K2ZrTeS2 (Cmcm) | r2SCAN+rVV10 | electron effective mass: 0.74 m_e
Ag3AsSe4 (Pmn21) | r2SCAN+rVV10 | electron effective mass: 0.16 m_e
C3H5N5O2 (C2/c) | r2SCAN+rVV10 | electron effective mass: 8.90 m_e
Ag2ZnSeBr2 (Cmc21) | r2SCAN+rVV10 | electron effective mass: 0.22 m_e
FeNb2O6 (P42/mnm) | r2SCAN+U | electron effective mass: 1.80 m_e
2H-CrS2 (P63/mmc) | r2SCAN+rVV10 | electron effective mass: 4.40 m_e
Hg4OF6 (P63mc) | r2SCAN | electron effective mass: 0.24 m_e
CdFeI4 (cadmium iron iodide) (I-4) | r2SCAN+U+rVV10 | electron effective mass: 13.00 m_e
MnIn2TiO6 (manganese indium titanium oxide) (R3) | r2SCAN+U | electron effective mass: 0.38 m_e
Ag2CrO5 (silver chromium oxide) (C2/c) | r2SCAN | electron effective mass: 4.10 m_e
Ag2BeSiO4 (Pca21) | r2SCAN | electron effective mass: 0.46 m_e
ZnSnF4 (zinc tin fluoride) (C2/c) | r2SCAN | electron effective mass: 1.20 m_e